1. substitutional As on one Si site 4.6 Å below the Si-terminated NiSi2(111) surface: RPBE on rescaled rev-vdW-DF2 geometries (remark: the same calculation in rev-vdW-DF2 missed its lab check on pure metals) substitution energy (As taken from gaseous AsH3 minus 3/2 H2, Si returned to solid Si) 0.46 eV
2. gas-phase reaction WO2Br2 → WO2Br + Br: a collision-limit estimate on r2SCAN-D4//PBE0-D3(BJ) (remark: not checked against measurements) log10 of an upper bound on the high-pressure rate constant in s⁻¹ (200 °C) -25.8, log10 of an upper bound on the high-pressure rate constant in s⁻¹ (300 °C) -18.3, log10 of an upper bound on the high-pressure rate constant in s⁻¹ (400 °C) -13.0
3. gaseous SiCl(NH3), name: amminechlorosilicon: ωB97X-D3(BJ) zero-point energy 1.098 eV, lowest harmonic wavenumber 128 cm-1, highest harmonic wavenumber 3606 cm-1
4. amorphous HfO2 with 6.7 OH per nm², methoxo(methyl)bis(methylcyclopentadienyl)hafnium adsorbed on a full inhibitor layer of trimethoxy(propyl)silane (bound by Si(nPr)(OMe)3 + H* → SiC5H13O2* + CH4O; 2.5 per nm²), less one molecule per cell,, 1.19 nm² cell: optB88-vdW//r2SCAN+rVV10 (remark: not checked against measurements; one patch of a glass that a learned potential made) molecular adsorption energy (negative if bound) -1.37 eV
5. perovskite BaTiO3, (001) film at +3% biaxial strain, space group Amm2, pseudocubic axes a ≤ b, single domain at 0 K and fixed strain: DFT-PBEsol (remark: the same calculation in r2SCAN+rVV10 missed its lab check; the cell is polar, so this may be a frozen ferroelectric's response) lowest principal static permittivity 19.8, middle principal static permittivity 33.1, highest principal static permittivity 76.1
6. amorphous Si3N4 surface with 4.3 NH2 nm⁻² and 4.3 NH nm⁻², SnCl4 adsorbed, surface cell area 1.16 nm²: optB88-vdW//r2SCAN+rVV10 (remark: not checked against measurements; one patch of a glass that a learned potential made; the slab has a lower form) molecular adsorption energy (negative if bound) -1.59 eV
7. amorphous Ga-Zn oxide (Ga:Zn = 5:1), O atom (bonded to 2 Ga and 1 Zn; 2.56 Å from the defect) at an O vacancy holding two H (charge 0; as two H on metals; the missing O was bonded to 2 Ga and 2 Zn; nearest metals Zn at 1.8 Å, Ga at 2.0 Å, Ga at 2.1 Å, Zn at 2.3 Å and Ga at 3.3 Å): DFT-r2SCAN (remark: not checked against measurements; a learned potential made the glass; with the core hole its sign may differ) initial-state O 1s binding-energy shift (relative to its element's mean in the defect-free film) -0.80 eV, initial-state O 1s binding-energy shift (relative to the same atom without the defect) 0.09 eV
8. HfO2 on Ge(001), O atom (bonded to 1 Ge at 1.73 Å and 1 Hf at 2.14 Å with an angle of 135°; 1.2 Å into the amorphous HfO2 from the interface) in a stack: DFT-HSE06 (remark: one small model of the interface) intrinsic-atomic-orbital (IAO) charge of O (ground state) -0.82 e
9. Si3Ge (P-4m2) with P on 12.5% of the Ge sites (1.5×10²¹ cm⁻³), ordered alloy, periodic array of neutral dopants, at the undoped r2SCAN lattice, no spin-orbit coupling: LAK on r2SCAN geometries (remark: not checked against measurements) Fermi level above the conduction band edge (undoped host with as many electrons in rigid bands) 0.499 eV, density of states at the Fermi level (undoped host with as many electrons in rigid bands) 7.3e+21 per eV per cm³
10. amorphous InGaO_x (In/Ga = 1/5), Ga atom (neighbours O at 1.80, 1.83, 1.89 and 1.93 Å; nearest metal Ga at 3.06 Å; 4.47 Å from the defect) at interstitial H (charge 0; as H on metal; nearest metals Ga at 2.2 Å, In at 2.8 Å, Ga at 2.8 Å, Ga at 3.0 Å and Ga at 3.1 Å): DFT-r2SCAN (remark: a learned potential made the glass; the structure isn't a minimum in HSE06; this form is never the stable one in HSE06) net s spin on the atom (in its PAW sphere) 0.001 electrons, net p spin on the atom (in its PAW sphere) 0.003 electrons, net d spin on the atom (in its PAW sphere) 0.001 electrons
11. a 6-atom Au cluster on bare GaAs(110), lowest form found, unreacted with the surface: r2SCAN+rVV10 (remark: this method missed its lab check; the flat form isn't level) binding energy per atom against isolated adatoms (positive if bound) 0.67 eV, energy per atom relative to the bulk metal 0.68 eV, binding energy per atom against free atoms (positive if bound) 3.14 eV, energy to split into adsorbed clusters of 4 and 2 atoms 0.70 eV, energy to split into adsorbed clusters of 3 and 3 atoms 0.55 eV
12. H-covered Si(001)-2×1 with unrebonded SB steps, reaction SiCl2(g) + H* → SiHCl2* (insertion in a surface bond) at a surface Si atom at a step's edge, 4.73 nm² cell: transition-state theory on r2SCAN+rVV10 (remark: not checked against measurements) log10 of the rate constant of crossing the barrier in s⁻¹ (from the adsorbed state, 800 °C) 9.5, log10 of the rate constant of crossing the barrier in s⁻¹ (from the adsorbed state, 1000 °C) 9.9
13. defective monoclinic ZrO2 (P21/c) containing non-charge-compensated O vacancies, 4.69% of O sites, relaxed lattice, Zr32O61 simulation cell: DFT-HSE06 (remark: not checked against measurements) shortest edge of the pseudocubic cell 5.146 Å, middle edge of the pseudocubic cell 5.196 Å, longest edge of the pseudocubic cell 5.310 Å
14. bilayer α-In2Se3 (tetrahedral sides facing each other) sliding from AcBbA BcCaB to AcBbA CaAbC stacking, εxx = εyy = +1%, atomic planes listed from the bottom, A/B/C for anions and a/b/c for cations: DFT (LDA) (remark: not checked against measurements) 2D elastic constant C11 of one layer 67.5 N/m, 2D elastic constant C12 of one layer 26.7 N/m
15. amorphous In-Ga-Zn oxide (In:Ga:Zn = 10:1:1), O atom (bonded to 3 In at 2.06 to 2.19 Å), defect-free, quenched sample 1: LAK on r2SCAN geometries (remark: such values missed their lab check; a learned potential made the glass) quadrupole coupling C_Q of ¹⁷O 1.80 MHz
16. bare Cu(111), surface Cu atom (bonded to 9 Cu, and to Br and Ti of the adsorbate; 0.1 Å above the adsorbate-free surface's top heavy atom; one of 2 alike) beside intact adsorbed TiBr4, coverage 1.14 per nm²: r2SCAN+rVV10 shortest bond length Cu-Cu 2.52 Å, longest bond length Cu-Cu 2.61 Å, bond length Cu-Br (to the adsorbate) 2.53 Å, bond length Cu-Ti (to the adsorbate) 3.19 Å
17. Rh (elemental rhodium) (Fm-3m), randomly distributed C interstitials, 12.0 defects per 100 lattice sites, static lattice, directionally averaged: PBEsol + Kubo-Greenwood (remark: not checked against measurements) residual resistivity 18.2 μΩ cm, residual resistivity per defect concentration 1.5 μΩ cm per % of sites
18. adsorbed SiHCl3 on tetragonal MoSi2(112) (Si termination, 16.9 F/nm² preadsorbed), supercell area of 1.24 nm²: rev-vdW-DF2 (remark: the surface itself rearranges; may include a further rebuilding of the surface) net Bader charge on the adsorbate 0.04 e, work function change on adsorption -0.31 eV, highest harmonic wavenumber of the adsorbate 2238 cm-1
19. LiIr (P-6m2), single-crystalline, (10-11) top surface, in-plane current with I ⟂ [-12-10], specularity parameter p = 0 at all surfaces: r2SCAN + a Boltzmann size-effect model (remark: not checked against measurements; its bulk resistivity comes from a calculation that missed its lab check) thin-film resistivity at 295 K (5 nm thick) 2070 μΩ cm, thin-film resistivity at 295 K (10 nm thick) 1540 μΩ cm, thin-film resistivity at 295 K (20 nm thick) 1240 μΩ cm
20. 2H-WS2 (P63/mmc), Cd on W's site: r2SCAN+rVV10 with HSE06 band edges (remark: such peaks were too low in GaN) emission peak if radiative (hole capture at charge -2) 1.05 eV
21. D023 Al3Zr(114) / 7 atomic planes of N-terminated rock-salt TiN(111) / D023 Al3Zr(114) junction, bottom/middle/top, coincidence cell of 1:8:1 surface cells, strained by ≤ 3.6%, parallel close-packed rows, top and bottom leads aligned: PBEsol + Landauer transport (remark: the same calculation in r2SCAN missed its lab check on sharp joins of pure metals; an idealized interface) specific resistance 3.68 fΩ m², mean electron reflection probability 58.2 %, Landauer conductance per area 0.1581 ×10¹⁵ S/m²
22. Ta4N5 (I4/m), Cu on N's site, the lowest of the inequivalent sites: RPBE on r2SCAN geometries (remark: not checked against measurements) solution energy (against bulk Cu and N2) 3.26 eV
23. zinc-blende SiGe (F-43m), Cd on Si's site, an ordered alloy, net spin 1 μB at charge -1 and 0 μB at charge -2: DFT-HSE06 (remark: such barriers missed their lab check, and real ones can be far lower) Marcus capture barrier (electron capture at charge -1) 0.37 eV, Marcus capture barrier (hole capture at charge -2) 0.40 eV
24. dissociative electron attachment to gas-phase RhF3 yielding RhF2⁻ + F: PBE0-D3(BJ)//ωB97X-D3(BJ) (remark: not checked against measurements) thermochemical threshold energy at 0 K 0.10 eV
25. tetragonal (P42/nmc) ZrO2 with Al on 6.25% of the cation sites and compensating vacancies on 1.56% of the O sites, clamped to the polar phase's (001) plane at 0% biaxial strain, in its own lowest orientation, one quasi-random Zr30Al2O63 cell: DFT (LDA) (remark: the same calculation in r2SCAN+rVV10 missed its lab check) energy relative to the polar Pca21 film -6.9 meV per formula unit
26. interstitial O in a non-crystalline In-Ga-Zn mixed oxide (In:Ga:Zn = 4:1:1 by moles of metal), at a site where it rests at charge 0 as a peroxide ion, with O bonded to In at 2.12 Å, Ga at 2.18 Å, and O bonded to Zn at 1.97 Å, In at 2.12 Å: HISS (remark: a learned potential made the glass; not checked against measurements, and a related check on crystals missed; one site in one model; includes a lasting rearrangement of the glass) transition level below conduction band (0/-2) 1.58 eV, transition level above valence band (0/-2) 1.53 eV
27. h-boron nitride, Li-on-B substitution: r2SCAN+rVV10 (remark: the spin is unsure) unpaired electrons (charge 0) 2, unpaired electrons (charge -1) 1, unpaired electrons (charge -2) 0.0, local moment on the Li atom (charge 0, in its PAW sphere) 0.01 μB, local moment on the Li atom (charge -1, in its PAW sphere) 0.01 μB
28. Ga-substituted 4H-SiC (P63mc, 2.78% of C atoms replaced, dopant density 1.3×10²¹ cm⁻³), neutral dopant in a periodic supercell, hexagonal site with 4 Si neighbors, undoped r2SCAN lattice parameters, 3m site symmetry, without SOC: LAK on r2SCAN geometries (remark: not checked against measurements; another form is close in energy, and other methods may prefer it; the valence band edge is ill-defined) theoretical mean energy of the minority-spin Ga p level in the gap (above the valence band edge) 1.10 eV, theoretical bottom of the minority-spin Ga p level in the gap (above the valence band edge) 0.64 eV, theoretical top of the minority-spin Ga p level in the gap (above the valence band edge) 1.79 eV, filling of the minority-spin Ga p level in the gap 67 %, share on Ga of the minority-spin Ga p level in the gap 31 %
29. intermediate in the gas-phase oxidative addition of CH4 to W(CO)5 to give WH(CH3)(CO)5, singlet, both breaking and forming bonds present, off the reaction path: PW6B95-D3(BJ)//ωB97X-D3(BJ) (remark: not checked against measurements) enthalpy at 298 K relative to the separated reactants -38.4 kJ/mol
30. (2,4-dimethylpentadienyl)(ethylcyclopentadienyl)ruthenium adsorbed on bare W(110), molecular adsorbate, areal density 0.88 nm⁻²: r2SCAN+rVV10 (remark: partly dissociated, with a bond stretched by over 18%) deformation energy of the surface 0.49 eV, deformation energy of the adsorbate 7.12 eV, interaction energy of the deformed adsorbate and surface -11.52 eV, nonlocal dispersion term of the adsorption energy -1.51 eV
31. zircon-type hafnium(IV) silicate, H–vacancy complex (H_i–V_O), charge -2, spin 1/2, about C1 symmetry, nucleus: Si with 3 O at 1.70 to 1.72 Å, 2.7 Å from the atom with the most spin: r2SCAN on HSE06 geometries (remark: the isotropic part lacks core polarization) isotropic ²⁹Si hyperfine coupling a 49.1 MHz, axial ²⁹Si hyperfine coupling b (A∥ = a + 2b) -7.47 MHz
32. Σ11 (554)/(-1-18)[1-10] asymmetric tilt grain boundary in bcc Mo: RPBE (remark: not checked against measurements) work of separation 3.90 J/m²